DFT results

## clean (110) surface of molybdenum, MoCl5 adsorbed on a full inhibitor layer of tris(dimethylamino)(methyl)silane (bound by SiMe(NMe2)3 → SiC5H15N2* + C2H6N*; 1.3 per nm²), in-plane cell area 1.54 nm²
transition-state theory on rev-vdW-DF2//r²SCAN+rVV10 results
remark: not checked against measurements; the adsorbed precursor is ionized, so this holds only at about one per cell; with estimated vibrations
molecular desorption activation energy from the local Arrhenius slope at 400 °C: 1.71 eV
lg(k_des/s⁻¹), molecular desorption, T = 250 °C: 0.4
lg(k_des/s⁻¹), molecular desorption, T = 400 °C: 4.1
lg(k_des/s⁻¹), molecular desorption, T = 550 °C: 6.4

## O-terminated TiN(111) with 1 ML O on the sites of the next N layer and H on 1/3 of the O atoms, butanethiol adsorbed, in-plane cell area 0.93 nm²
transition-state theory on optB88-vdW//r²SCAN+rVV10 results
remark: not checked against measurements
molecular desorption activation energy from the local Arrhenius slope at 250 °C: 0.85 eV
lg(k_des/s⁻¹), molecular desorption, T = 150 °C: 7.5
lg(k_des/s⁻¹), molecular desorption, T = 250 °C: 9.4
lg(k_des/s⁻¹), molecular desorption, T = 350 °C: 10.7
lg(k_des/s⁻¹), molecular desorption, T = 450 °C: 11.6

## non-crystalline Al2O3 with 7.2 surface OH groups per square nanometer, WOCl4 adsorbed, in-plane cell area 1.11 nm²
transition-state theory on rev-vdW-DF2//r²SCAN+rVV10 results
remark: not checked against measurements; includes a surface proton's move; one patch of a glass that a learned potential made; the slab has a lower form
molecular desorption activation energy from the local Arrhenius slope at 250 °C: 1.31 eV
lg(k_des/s⁻¹), molecular desorption, T = 150 °C: 2.4
lg(k_des/s⁻¹), molecular desorption, T = 250 °C: 5.4
lg(k_des/s⁻¹), molecular desorption, T = 350 °C: 7.4
lg(k_des/s⁻¹), molecular desorption, T = 450 °C: 8.9

## amorphous Si3N4 with 4.3 NH2 and 4.3 NH per nm², RuO4 adsorbed on a full inhibitor layer of methanesulfonic acid (bound by MeSO3H + NH2* → CH3SO3* + NH3; 3.4 per nm²), less one molecule per cell,, 1.16 nm² cell
transition-state theory on optB88-vdW//r²SCAN+rVV10 results
remark: not checked against measurements; one patch of a glass that a learned potential made; the slab has a lower form; with estimated vibrations
molecular desorption activation energy from the local Arrhenius slope at 250 °C: 0.68 eV
lg(k_des/s⁻¹), molecular desorption, T = 150 °C: 7.3
lg(k_des/s⁻¹), molecular desorption, T = 250 °C: 8.9
lg(k_des/s⁻¹), molecular desorption, T = 350 °C: 9.9

## clean (111) surface of copper, MoCl5 adsorbed on a full inhibitor layer of butylphosphonic acid (bound by BuPO3H2 → PC4H10O3* + ½ H2; 5.4 per nm²), in-plane cell area 1.48 nm²
transition-state theory on rev-vdW-DF2//r²SCAN+rVV10 results
remark: not checked against measurements; the adsorbed precursor is ionized, so this holds only at about one per cell; with estimated vibrations
molecular desorption activation energy from the local Arrhenius slope at 400 °C: 0.61 eV
lg(k_des/s⁻¹), molecular desorption, T = 250 °C: 11.0
lg(k_des/s⁻¹), molecular desorption, T = 400 °C: 12.3
lg(k_des/s⁻¹), molecular desorption, T = 550 °C: 13.1

## Cu2O(100) with a bridging OH density of 5.6 nm⁻², as a model of the native oxide on Cu, tetrakis(ethylmethylamido)hafnium adsorbed, in-plane cell area 1.43 nm²
transition-state theory on optB88-vdW//r²SCAN+rVV10 results
remark: not checked against measurements
molecular desorption activation energy from the local Arrhenius slope at 250 °C: 1.44 eV
lg(k_des/s⁻¹), molecular desorption, T = 150 °C: 4.6
lg(k_des/s⁻¹), molecular desorption, T = 250 °C: 7.9
lg(k_des/s⁻¹), molecular desorption, T = 350 °C: 10.1
lg(k_des/s⁻¹), molecular desorption, T = 450 °C: 11.7

## clean (0001) surface of ruthenium, tetrakis(dimethylamido)hafnium adsorbed on a full inhibitor layer of trichloro(propyl)silane (bound by Si(nPr)Cl3 → SiC3H7Cl* + 2 Cl*; 1.3 per nm²), in-plane cell area 1.57 nm²
transition-state theory on r²SCAN+rVV10 results
remark: not checked against measurements; the inhibitors move aside, over an unknown barrier; with estimated vibrations
molecular desorption activation energy from the local Arrhenius slope at 250 °C: 1.91 eV
log10 of the frequency factor for molecular desorption in s⁻¹ at 250 °C: 23.6
lg(k_des/s⁻¹), molecular desorption, T = 150 °C: 0.8
lg(k_des/s⁻¹), molecular desorption, T = 250 °C: 5.2
lg(k_des/s⁻¹), molecular desorption, T = 350 °C: 8.1

## non-crystalline SiO2 with 4.1 surface OH groups per square nanometer, Mo(CO)6 adsorbed on a full inhibitor layer of butyltrihydroxysilane (bound by Si(nBu)(OH)3 + H* → SiC4H11O2* + H2O; 2.8 per nm²), less one molecule per cell,, in-plane cell area 1.45 nm²
transition-state theory on rev-vdW-DF2//r²SCAN+rVV10 results
remark: not checked against measurements; one patch of a glass that a learned potential made; the slab has a lower form; with estimated vibrations
molecular desorption activation energy from the local Arrhenius slope at 250 °C: 0.54 eV
lg(k_des/s⁻¹), molecular desorption, T = 150 °C: 9.9
lg(k_des/s⁻¹), molecular desorption, T = 250 °C: 11.2
lg(k_des/s⁻¹), molecular desorption, T = 350 °C: 12.0

## non-crystalline HfO2 with 6.7 surface OH groups per square nanometer, bis(cyclopentadienyl)dimethylhafnium adsorbed on a full inhibitor layer of trimethoxy(propyl)silane (bound by Si(nPr)(OMe)3 + H* → SiC5H13O2* + CH4O; 2.5 per nm²), in-plane cell area 1.19 nm²
transition-state theory on r²SCAN+rVV10 results
remark: not checked against measurements; one patch of a glass that a learned potential made; with estimated vibrations
molecular desorption activation energy from the local Arrhenius slope at 250 °C: 0.55 eV
log10 of the frequency factor for molecular desorption in s⁻¹ at 250 °C: 17.8
lg(k_des/s⁻¹), molecular desorption, T = 150 °C: 11.2
lg(k_des/s⁻¹), molecular desorption, T = 250 °C: 12.5

## hydroxylated m-ZrO2(-111) surface (4.5 bridging OH/nm²), (cyclopentadienyl)tris(dimethylamido)hafnium adsorbed, in-plane cell area 1.33 nm²
transition-state theory on optB88-vdW//r²SCAN+rVV10 results
remark: not checked against measurements; a lower, reacted state exists; includes a rearrangement of the surface
molecular desorption activation energy from the local Arrhenius slope at 250 °C: 1.12 eV
lg(k_des/s⁻¹), molecular desorption, T = 150 °C: 9.5
lg(k_des/s⁻¹), molecular desorption, T = 250 °C: 12.1

## buckled-dimer p(2×2) phase of the clean (100) face of silicon, GeCl4 adsorbed, in-plane cell area 1.18 nm²
transition-state theory on optB88-vdW//r²SCAN+rVV10 results
remark: not checked against measurements; a lower, reacted state exists
molecular desorption activation energy from the local Arrhenius slope at 250 °C: 0.48 eV
lg(k_des/s⁻¹), molecular desorption, T = 150 °C: 10.0
lg(k_des/s⁻¹), molecular desorption, T = 250 °C: 11.1
lg(k_des/s⁻¹), molecular desorption, T = 350 °C: 11.8
lg(k_des/s⁻¹), molecular desorption, T = 450 °C: 12.3

## clean (110) surface of tungsten, (cyclopentadienyl)tris(dimethylamido)hafnium adsorbed on a full inhibitor layer of methanesulfonic acid (bound by MeSO3H → CH3SO3* + ½ H2; 6.1 per nm²), in-plane cell area 1.48 nm²
transition-state theory on optB88-vdW//r²SCAN+rVV10 results
remark: not checked against measurements; with estimated vibrations
molecular desorption activation energy from the local Arrhenius slope at 250 °C: 0.90 eV
lg(k_des/s⁻¹), molecular desorption, T = 150 °C: 8.3
lg(k_des/s⁻¹), molecular desorption, T = 250 °C: 10.4
lg(k_des/s⁻¹), molecular desorption, T = 350 °C: 11.8

## bare Pt(111), HfCl4 adsorbed on a full inhibitor layer of aniline (bound by aniline → aniline*; 1.8 per nm²), 1.67 nm² cell
transition-state theory on optB88-vdW//r²SCAN+rVV10 results
remark: not checked against measurements; it binds more strongly between the inhibitors; rates may be too high at low temperature; with estimated vibrations
molecular desorption activation energy from the local Arrhenius slope at 250 °C: 1.19 eV
lg(k_des/s⁻¹), molecular desorption, T = 150 °C: 2.0
lg(k_des/s⁻¹), molecular desorption, T = 250 °C: 4.7
lg(k_des/s⁻¹), molecular desorption, T = 350 °C: 6.5

## NH2/OH/NH-terminated amorphous Si2N2O (1.7, 3.4 and 3.4 groups/nm², respectively), MoF6 adsorbed, in-plane cell area 1.18 nm²
transition-state theory on HSE06-D3(BJ)//r²SCAN+rVV10 results
remark: not checked against measurements; includes a surface proton's move; one patch of a glass that a learned potential made; the slab has a lower form
molecular desorption activation energy from the local Arrhenius slope at 250 °C: 1.11 eV
lg(k_des/s⁻¹), molecular desorption, T = 150 °C: 5.3
lg(k_des/s⁻¹), molecular desorption, T = 250 °C: 7.8
lg(k_des/s⁻¹), molecular desorption, T = 350 °C: 9.6
lg(k_des/s⁻¹), molecular desorption, T = 450 °C: 10.8

## non-crystalline TiO2 with 4.1 surface OH groups per square nanometer, tricarbonyl(cycloheptatriene)molybdenum adsorbed, in-plane cell area 1.46 nm²
transition-state theory on optB88-vdW//r²SCAN+rVV10 results
remark: not checked against measurements; one patch of a glass that a learned potential made
molecular desorption activation energy from the local Arrhenius slope at 250 °C: 1.08 eV
lg(k_des/s⁻¹), molecular desorption, T = 150 °C: 5.5
lg(k_des/s⁻¹), molecular desorption, T = 250 °C: 8.0
lg(k_des/s⁻¹), molecular desorption, T = 350 °C: 9.6
lg(k_des/s⁻¹), molecular desorption, T = 450 °C: 10.8

## amorphous WO3 with 4.1 OH per nm² (a model of tungsten's native oxide), acetic acid adsorbed, 1.46 nm² cell
transition-state theory on HSE06-D3(BJ)//r²SCAN+rVV10 results
remark: not checked against measurements; one patch of a glass that a learned potential made
molecular desorption activation energy from the local Arrhenius slope at 250 °C: 0.88 eV
lg(k_des/s⁻¹), molecular desorption, T = 150 °C: 7.1
lg(k_des/s⁻¹), molecular desorption, T = 250 °C: 9.2
lg(k_des/s⁻¹), molecular desorption, T = 350 °C: 10.5
lg(k_des/s⁻¹), molecular desorption, T = 450 °C: 11.5